Relaxed structures from a DFT study of the Se vacancy at the Zn core of the 30° Shockley partial in ZnSe (F-43m)

They can include metastable forms and reference structures, such as a clean host or a free molecule. Learned potentials proposed many of the starting structures, and made any amorphous part.

The defect in the perfect supercell (Se287Zn288, charge -2), relaxed in r2SCAN:
575
Lattice="20.8208 -19.63 0 20.8208 19.63 0 0 0 16.0279" pbc="T T T"
Se 20.827 -17.171 0.007
Zn 23.135 -16.355 0.003
Se 16.2 -13.889 0.009
Se 23.139 -13.899 -0.002
Zn 18.511 -13.08 0.004
Se 11.567 -10.634 0.006
Se 18.511 -10.624 0
Zn 13.88 -9.817 0.003
Se 13.88 -7.359 0.001
Zn 9.25 -6.546 0.004
Se 9.253 -4.09 0.003
Se 37.037 -4.072 0.044
Zn 4.615 -3.275 0.007
Zn 11.566 -3.269 -0.001
Se 4.628 -0.819 0.005
Se 32.419 -0.82 0.014
Se 39.336 -0.811 0.018
Zn 6.938 0.003 0.001
Zn 41.633 0 0.015
Se 27.773 2.444 -0.001
Se 34.711 2.497 0.022
Zn 37.021 3.281 0.012
Se 30.08 5.709 0.005
Zn 25.452 6.537 0.002
Zn 32.389 6.535 0.006
Se 25.447 8.994 0.005
Zn 20.807 9.823 0
Zn 27.761 9.807 0.006
Se 20.81 12.274 0.006
Se 27.759 12.265 0.007
Zn 23.117 13.088 0.009
Se 23.126 15.542 0.009
Zn 18.494 16.356 0.028
Zn 33.584 -6.504 1.897
Zn 29.072 -3.307 1.857
Se 15.005 9.057 1.928
Zn 19.662 -16.36 2.01
Se 19.669 -13.9 2.007
Se 26.61 -13.899 1.996
Zn 15.038 -13.085 2.012
Zn 21.981 -13.081 2.002
Se 15.038 -10.626 2.008
Se 21.984 -10.626 1.998
Se 28.925 -10.622 1.986
Zn 17.353 -9.811 2.004
Zn 24.303 -9.803 1.992
Zn 31.24 -9.773 1.971
Se 10.409 -7.362 2.009
Se 17.353 -7.355 2.001
Se 24.306 -7.351 1.99
Se 31.247 -7.337 1.961
Zn 12.722 -6.543 2.005
Zn 19.67 -6.538 1.996
Zn 26.631 -6.526 1.974
Se 5.781 -4.092 2.011
Se 12.724 -4.087 2.003
Se 19.673 -4.084 1.994
Se 26.686 -4.077 1.964
Se 33.568 -4.069 1.992
Zn 8.092 -3.271 2.007
Zn 15.039 -3.267 1.998
Zn 21.995 -3.27 1.99
Zn 35.878 -3.308 2.047
Se 1.163 -0.816 2.016
Se 8.099 -0.817 2.004
Se 15.04 -0.813 1.996
Se 21.988 -0.814 1.992
Se 28.944 -0.837 1.987
Se 35.859 -0.822 2.012
Zn 3.469 0.001 2.01
Zn 10.411 0.007 2
Zn 17.356 0.008 1.993
Zn 24.313 -0.005 1.988
Zn 31.264 -0.022 1.99
Zn 38.155 -0.011 2.015
Se 3.476 2.457 2.006
Se 10.415 2.459 1.996
Se 17.353 2.461 1.989
Se 24.299 2.453 1.998
Se 31.239 2.451 2.017
Se 38.177 2.456 2.015
Zn 5.787 3.279 2
Zn 12.727 3.291 1.991
Zn 19.669 3.28 1.993
Zn 26.622 3.259 2.001
Zn 33.546 3.274 2.022
Se 12.725 5.739 1.986
Se 19.664 5.731 1.992
Se 26.609 5.719 2.007
Se 33.545 5.737 2.017
Zn 21.978 6.547 2.001
Zn 28.926 6.529 2.008
Zn 8.105 6.562 1.989
Zn 15.025 6.606 1.966
Se 21.974 9 2.003
Se 28.918 8.99 2.01
Zn 17.327 9.84 1.989
Zn 24.286 9.814 2.009
Zn 31.23 9.811 2.01
Se 17.324 12.282 1.982
Se 24.286 12.269 2.012
Zn 19.632 13.094 2.004
Zn 26.598 13.083 2.012
Se 19.676 15.546 2.033
Zn 21.976 16.356 2.023
Se 13.876 12.28 3.947
Se 20.824 -17.175 4.015
Zn 23.134 -16.357 4.009
Se 16.195 -13.904 4.014
Se 23.138 -13.902 4.005
Zn 18.507 -13.087 4.01
Zn 25.453 -13.079 4
Se 11.566 -10.631 4.016
Se 18.51 -10.629 4.006
Se 25.453 -10.628 3.997
Zn 13.879 -9.815 4.012
Zn 20.826 -9.811 4.001
Zn 27.773 -9.8 3.988
Se 13.88 -7.358 4.008
Se 20.828 -7.355 3.998
Se 27.774 -7.354 3.984
Zn 9.248 -6.546 4.013
Zn 16.195 -6.54 4.004
Zn 23.149 -6.537 3.991
Zn 30.106 -6.534 3.964
Se 9.251 -4.09 4.012
Se 16.197 -4.085 4.001
Se 23.165 -4.084 3.985
Se 30.091 -4.085 3.967
Zn 4.624 -3.274 4.019
Zn 11.564 -3.27 4.007
Zn 18.515 -3.267 3.996
Zn 25.503 -3.279 3.959
Zn 32.415 -3.281 3.975
Se 4.629 -0.818 4.014
Se 11.569 -0.816 4.003
Se 18.514 -0.812 3.996
Se 25.464 -0.822 3.993
Se 32.394 -0.817 4.023
Se 39.33 -0.816 4.023
Zn 6.939 0.003 4.008
Zn 13.883 0.009 3.999
Zn 20.833 0.004 3.995
Zn 27.794 -0.026 3.986
Zn 34.71 -0.019 4.01
Se 27.771 2.44 4.006
Se 6.944 2.456 4.005
Se 13.882 2.46 3.994
Se 20.825 2.458 3.998
Se 34.704 2.451 4.022
Zn 9.256 3.282 3.999
Zn 16.193 3.295 3.986
Zn 23.145 3.27 4.002
Zn 30.087 3.258 4.017
Zn 37.013 3.264 4.016
Se 9.256 5.731 3.995
Se 16.185 5.746 3.97
Se 23.136 5.726 4.005
Se 30.077 5.72 4.018
Zn 25.453 6.537 4.011
Zn 32.388 6.54 4.021
Zn 11.57 6.565 3.99
Zn 18.502 6.557 3.994
Se 11.568 9.009 3.98
Se 18.497 9.005 3.991
Se 25.446 8.994 4.014
Zn 13.884 9.84 3.966
Zn 20.808 9.822 4.005
Zn 27.761 9.805 4.016
Se 20.809 12.273 4.01
Se 27.758 12.263 4.016
Zn 16.187 13.09 4.001
Zn 23.12 13.086 4.015
Se 23.137 15.54 4.029
Zn 18.512 16.356 4.038
Zn 20.815 19.627 4.018
Se 37.036 -4.09 4.067
Zn 19.658 -16.364 6.018
Se 19.664 -13.905 6.014
Se 26.606 -13.904 6.004
Zn 15.035 -13.094 6.018
Zn 21.977 -13.087 6.009
Se 15.036 -10.634 6.014
Se 21.979 -10.632 6.005
Se 28.921 -10.629 5.995
Zn 17.35 -9.816 6.009
Zn 24.296 -9.811 6
Se 10.408 -7.364 6.016
Se 17.351 -7.359 6.006
Se 24.296 -7.359 5.996
Se 31.233 -7.357 5.986
Zn 12.721 -6.544 6.013
Zn 19.667 -6.54 6
Zn 26.622 -6.543 5.988
Zn 33.553 -6.538 5.959
Se 5.777 -4.093 6.027
Se 12.725 -4.089 6.009
Se 19.674 -4.085 5.997
Se 26.614 -4.09 5.987
Se 33.546 -4.09 6.002
Zn 8.089 -3.274 6.017
Zn 15.04 -3.268 6.005
Zn 21.998 -3.272 5.986
Zn 28.943 -3.286 5.975
Se 1.155 -0.818 6.025
Se 8.097 -0.82 6.012
Se 15.04 -0.814 6.002
Se 21.989 -0.816 5.998
Se 28.929 -0.826 6.006
Se 35.857 -0.822 6.031
Zn 3.463 -0.002 6.017
Zn 10.41 0.003 6.007
Zn 17.356 0.01 5.997
Zn 24.314 -0.009 6
Zn 31.252 -0.02 6.034
Zn 38.164 -0.013 6.029
Se 24.299 2.449 6.006
Se 31.236 2.444 6.027
Se 3.471 2.453 6.013
Se 10.412 2.454 6.003
Se 17.35 2.463 5.991
Se 38.17 2.45 6.023
Zn 5.783 3.275 6.008
Zn 12.725 3.281 5.999
Zn 19.667 3.28 6
Zn 26.622 3.255 6.012
Zn 33.551 3.254 6.028
Se 12.723 5.729 5.993
Se 19.659 5.733 6
Se 26.608 5.715 6.015
Se 33.545 5.719 6.021
Zn 21.975 6.548 6.008
Zn 28.926 6.522 6.029
Zn 8.101 6.553 5.999
Zn 15.038 6.553 5.986
Se 15.035 8.996 5.973
Se 21.969 9.001 6.012
Se 28.918 8.984 6.022
Zn 10.42 9.828 5.988
Zn 17.345 9.824 6.003
Zn 24.282 9.814 6.017
Zn 31.228 9.809 6.02
Se 17.348 12.271 6.012
Se 24.282 12.269 6.022
Zn 19.653 13.089 6.021
Zn 26.594 13.082 6.019
Se 19.666 15.542 6.05
Zn 21.97 16.355 6.034
Zn 35.856 -3.283 6.059
Se 20.817 -17.18 8.023
Zn 23.127 -16.363 8.017
Se 16.191 -13.911 8.021
Se 23.132 -13.908 8.013
Zn 18.502 -13.094 8.018
Zn 25.447 -13.086 8.008
Se 11.565 -10.642 8.021
Se 18.504 -10.636 8.013
Se 25.447 -10.634 8.004
Zn 13.878 -9.822 8.018
Zn 20.819 -9.817 8.008
Zn 27.767 -9.81 8.001
Se 13.88 -7.363 8.015
Se 20.817 -7.362 8.004
Se 27.763 -7.362 7.994
Zn 9.248 -6.547 8.02
Zn 16.194 -6.543 8.01
Zn 23.136 -6.544 7.997
Zn 30.093 -6.544 8.006
Se 9.252 -4.092 8.019
Se 16.199 -4.088 8.007
Se 23.135 -4.09 7.996
Se 30.073 -4.094 7.989
Zn 4.605 -3.278 8.031
Zn 11.566 -3.272 8.013
Zn 18.517 -3.268 8.002
Zn 25.46 -3.279 7.993
Zn 32.403 -3.295 8.025
Se 4.623 -0.823 8.021
Se 11.568 -0.819 8.01
Se 18.512 -0.813 8.002
Se 25.463 -0.822 8.006
Se 32.39 -0.835 8.043
Se 39.318 -0.822 8.038
Zn 6.934 -0.002 8.016
Zn 13.882 0.004 8.006
Zn 20.832 0 8.002
Zn 27.796 -0.021 8.023
Zn 34.704 -0.032 8.049
Zn 41.623 -0.009 8.028
Se 27.771 2.44 8.02
Se 34.699 2.439 8.032
Se 6.939 2.45 8.011
Se 13.882 2.455 8.002
Se 20.823 2.455 8.004
Zn 9.253 3.275 8.007
Zn 16.197 3.279 8
Zn 23.143 3.267 8.009
Zn 37.006 3.256 8.029
Se 9.254 5.724 8.002
Se 16.193 5.727 7.993
Se 23.133 5.723 8.011
Se 30.081 5.692 8.032
Zn 25.449 6.534 8.018
Zn 32.387 6.526 8.027
Zn 11.568 6.553 8
Zn 18.503 6.558 8.007
Se 11.565 8.997 7.995
Se 18.497 9.007 8.015
Se 25.444 8.991 8.019
Zn 13.883 9.814 7.983
Zn 20.808 9.824 8.019
Zn 27.758 9.806 8.022
Se 13.885 12.252 7.954
Se 20.808 12.276 8.033
Se 27.757 12.263 8.022
Zn 16.186 13.092 8.022
Zn 23.117 13.087 8.028
Se 37.002 -4.089 8.074
Zn 30.102 3.219 8.056
Se 23.112 15.541 8.05
Zn 18.485 16.346 8.055
Zn 19.65 -16.371 10.028
Se 19.658 -13.912 10.021
Se 26.602 -13.91 10.011
Zn 15.03 -13.102 10.026
Zn 21.971 -13.093 10.017
Se 15.034 -10.64 10.021
Se 21.971 -10.638 10.011
Se 28.917 -10.637 10.002
Zn 17.347 -9.82 10.017
Zn 24.288 -9.818 10.007
Zn 31.235 -9.792 10.004
Se 10.409 -7.365 10.022
Se 17.349 -7.362 10.014
Se 24.278 -7.367 10
Se 31.232 -7.357 10.005
Zn 12.722 -6.546 10.018
Zn 19.666 -6.543 10.01
Zn 26.599 -6.547 9.994
Zn 33.582 -6.549 9.972
Se 5.779 -4.095 10.028
Se 12.726 -4.09 10.016
Se 19.669 -4.088 10.008
Se 26.599 -4.097 9.995
Se 33.529 -4.115 10.008
Zn 8.09 -3.275 10.022
Zn 15.041 -3.27 10.011
Zn 21.992 -3.274 10.008
Zn 28.935 -3.294 10.016
Se 1.145 -0.825 10.031
Se 8.096 -0.821 10.018
Se 15.04 -0.816 10.01
Se 21.985 -0.819 10.007
Se 28.941 -0.836 10.024
Zn 3.455 -0.009 10.025
Zn 10.409 0.001 10.014
Zn 17.356 0.006 10.007
Zn 24.31 -0.01 10.012
Zn 38.137 -0.021 10.046
Se 3.466 2.447 10.02
Se 24.296 2.448 10.013
Se 38.163 2.444 10.032
Se 10.411 2.452 10.01
Se 17.351 2.458 10.007
Zn 33.538 3.238 10.043
Zn 5.778 3.269 10.015
Zn 12.724 3.278 10.006
Zn 19.667 3.277 10.008
Zn 26.618 3.254 10.024
Se 12.724 5.724 10.002
Se 19.661 5.729 10.01
Se 26.606 5.716 10.021
Se 33.541 5.706 10.028
Zn 8.098 6.548 10.007
Zn 21.975 6.545 10.015
Zn 28.924 6.525 10.027
Zn 15.038 6.554 9.999
Se 15.032 8.995 9.993
Se 21.972 8.998 10.02
Se 28.917 8.986 10.024
Zn 17.331 9.845 10.02
Zn 24.284 9.812 10.023
Zn 31.228 9.807 10.023
Se 17.325 12.293 10.044
Se 24.285 12.266 10.029
Zn 19.63 13.101 10.036
Zn 26.595 13.08 10.027
Zn 35.828 -3.318 10.118
Se 35.842 -0.839 10.054
Se 31.248 2.366 10.053
Se 19.595 15.551 10.095
Zn 21.914 16.348 10.054
Zn 31.313 -0.142 10.152
Se 20.814 -17.188 12.029
Zn 23.123 -16.369 12.023
Se 16.187 -13.917 12.028
Se 23.128 -13.914 12.019
Zn 18.498 -13.095 12.024
Zn 25.442 -13.093 12.015
Se 11.565 -10.639 12.026
Se 18.503 -10.636 12.02
Se 25.435 -10.645 12.009
Zn 13.878 -9.82 12.024
Zn 20.819 -9.816 12.016
Zn 27.754 -9.823 12.006
Se 13.88 -7.362 12.021
Se 20.819 -7.361 12.013
Se 27.721 -7.384 11.994
Zn 9.25 -6.547 12.025
Zn 16.194 -6.543 12.018
Zn 23.14 -6.543 12.011
Zn 30.034 -6.549 12.024
Se 9.253 -4.092 12.024
Se 16.197 -4.088 12.016
Se 23.147 -4.09 12.011
Se 30.059 -4.116 11.994
Zn 4.611 -3.277 12.029
Zn 11.566 -3.271 12.02
Zn 18.515 -3.269 12.012
Zn 25.481 -3.284 12.018
Se 4.623 -0.823 12.027
Se 11.569 -0.818 12.017
Se 18.512 -0.815 12.011
Se 25.461 -0.825 12.014
Se 39.309 -0.832 12.043
Zn 6.934 -0.002 12.022
Zn 13.883 0.006 12.014
Zn 20.832 0 12.011
Zn 27.795 -0.033 12.034
Zn 41.612 -0.021 12.034
Se 6.939 2.45 12.018
Se 27.771 2.436 12.023
Se 34.69 2.418 12.036
Se 13.882 2.457 12.011
Se 20.823 2.455 12.012
Zn 30.098 3.236 12.031
Zn 36.993 3.245 12.038
Zn 9.252 3.275 12.014
Zn 16.194 3.287 12.011
Zn 23.143 3.268 12.017
Se 9.252 5.722 12.01
Se 16.188 5.736 12.011
Se 23.135 5.723 12.018
Se 30.078 5.704 12.027
Zn 25.451 6.536 12.024
Zn 32.388 6.53 12.028
Zn 11.565 6.558 12.004
Zn 18.501 6.558 12.013
Se 11.562 8.994 12.001
Se 18.498 9.006 12.016
Se 25.446 8.993 12.026
Zn 13.874 9.845 11.999
Zn 20.807 9.824 12.023
Zn 27.759 9.806 12.028
Se 13.855 12.263 11.989
Se 20.806 12.273 12.034
Se 27.759 12.263 12.029
Zn 23.114 13.083 12.032
Zn 16.119 13.158 12.039
Se 23.122 15.537 12.035
Se 32.434 -1.099 12.103
Zn 34.642 -0.07 12.08
Zn 18.318 16.332 12.104
Se 36.81 -4.042 12.234
Zn 32.577 -3.964 12.37
Zn 33.275 -5.935 13.584
Zn 19.663 -16.354 14.031
Se 19.668 -13.897 14.027
Se 26.601 -13.91 14.018
Zn 15.034 -13.093 14.03
Zn 21.979 -13.083 14.023
Se 15.036 -10.633 14.027
Se 21.979 -10.629 14.02
Se 28.91 -10.641 14.007
Zn 17.35 -9.815 14.024
Zn 24.296 -9.81 14.016
Zn 31.226 -9.789 14.004
Se 10.409 -7.364 14.029
Se 17.351 -7.359 14.021
Se 24.292 -7.359 14.014
Se 31.209 -7.374 13.989
Zn 12.723 -6.544 14.025
Zn 19.668 -6.541 14.018
Zn 26.618 -6.538 14.013
Se 5.78 -4.093 14.031
Se 12.725 -4.089 14.023
Se 19.671 -4.086 14.016
Se 26.638 -4.089 14.017
Zn 8.091 -3.273 14.027
Zn 15.04 -3.268 14.019
Zn 21.995 -3.273 14.014
Zn 29.006 -3.325 14.047
Se 1.151 -0.821 14.036
Se 8.098 -0.819 14.025
Se 15.04 -0.815 14.017
Se 21.986 -0.817 14.014
Se 28.951 -0.842 14.021
Zn 31.311 -0.076 14.004
Zn 3.459 -0.006 14.031
Zn 10.41 0.005 14.021
Zn 17.356 0.008 14.014
Zn 24.312 -0.009 14.018
Zn 38.156 0.005 14.044
Se 3.468 2.449 14.027
Se 24.298 2.45 14.019
Se 31.245 2.413 14.026
Se 10.412 2.456 14.018
Se 17.352 2.46 14.014
Se 38.18 2.471 14.039
Zn 5.78 3.27 14.023
Zn 12.725 3.287 14.014
Zn 19.668 3.279 14.015
Zn 26.621 3.257 14.023
Zn 33.544 3.254 14.032
Se 12.723 5.733 14.01
Se 19.663 5.73 14.015
Se 26.608 5.718 14.027
Se 33.544 5.722 14.031
Zn 8.094 6.548 14.014
Zn 21.977 6.547 14.021
Zn 28.925 6.526 14.03
Zn 15.03 6.582 14.014
Se 15.024 9.023 14.01
Se 21.973 8.999 14.025
Se 28.919 8.987 14.03
Zn 24.285 9.813 14.03
Zn 31.23 9.809 14.03
Zn 17.33 9.852 14.013
Se 17.321 12.29 14.026
Se 24.286 12.267 14.034
Zn 19.622 13.093 14.037
Zn 26.596 13.082 14.032
Se 19.64 15.544 14.039
Zn 21.944 16.353 14.033
Se 35.876 -0.784 14.057
Zn 35.29 -3.236 14.415
Zn 33.199 -3.23 15.632
Se 13.768 12.448 15.811
Se 30.345 -4.041 15.94
Zn 13.845 10.01 15.95
Zn 25.453 -13.074 16.021
Se 25.457 -10.623 16.018
Zn 20.826 -9.809 16.024
Zn 27.779 -9.786 16.008
Se 20.825 -7.355 16.021
Se 27.787 -7.34 16.008
Zn 16.195 -6.541 16.025
Zn 23.146 -6.538 16.017
Zn 30.112 -6.458 15.966
Se 16.198 -4.086 16.023
Se 23.152 -4.085 16.017
Zn 18.515 -3.268 16.019
Zn 25.485 -3.282 16.013
Se 11.569 -0.816 16.024
Se 18.512 -0.813 16.018
Se 25.467 -0.821 16.018
Zn 13.883 0.009 16.02
Zn 20.832 0.002 16.017
Zn 27.804 -0.021 16.009
Zn 34.696 0.037 16.022
Se 6.945 2.456 16.025
Se 13.883 2.46 16.017
Se 20.825 2.456 16.018
Zn 30.098 3.24 16.025
Zn 9.258 3.286 16.021
Zn 16.195 3.29 16.016
Zn 23.144 3.27 16.022
Se 9.262 5.735 16.016
Se 16.192 5.739 16.011
Se 23.136 5.725 16.025
Zn 11.576 6.582 16.011
Zn 18.504 6.562 16.017
Se 11.575 9.024 16.003
Se 18.498 9.009 16.016
Zn 16.099 13.124 16.019
